DFT results

Calculations on the third intermediate in the aqueous cleavage of the Si-O bond of SiF3-OAl(OH)3⁻ (a cluster model of a silicate of Al) by F⁻ (3 further explicit waters, etchant at 1 mol/L, associative path; at this point: adduct) with B3LYP-D4/C-PCM (remark: continuum solvation is poor at so high a charge) yield a Si-O bond distance (bond to the leaving group) of 1.871 angstrom.
With B3LYP-D4/C-PCM, we obtain for the first intermediate in the aqueous cleavage of the Si-O bond of SiF3-OSiH3 (a cluster model of SiO2) by water (4 further explicit waters, in pure water, associative path; at this point: adduct) a Si-O bond distance (bond to the leaving group) of 1.657 angstrom.
With B3LYP-D4/C-PCM, we obtain for the first transition state in the aqueous cleavage of the Si-O bond of Si(OH)3-OC(O)CH3 (a cluster model of deposited SiO2) by HF with H3O⁺ (3 further explicit waters, etchant at 1 mol/L, its parts already together, associative path; at this point: Si-F forms and H transfer) a Si-O bond distance (bond to the leaving group) of 1.712 angstrom, a magnitude of the unstable-mode frequency of 224 cm-1, a Si···F distance for the bond being formed of 2.258 angstrom and a ∠(incoming group···central atom–leaving group) of 176 °.
Calculations on the third transition state in the aqueous cleavage of the Si-O bond of Si(OH)2-O in the ring Si(OH)2O(SiH2O)2 (a cluster model of strained SiO2) by HF with HCl (3 further explicit waters, etchant at 1 mol/L, its parts already together, associative path; at this point: Si-O breaks and H transfer) with B3LYP-D4/C-PCM yield a Si-O bond distance (bond to the leaving group) of 1.899 angstrom and a magnitude of the unstable-mode frequency of 469 cm-1.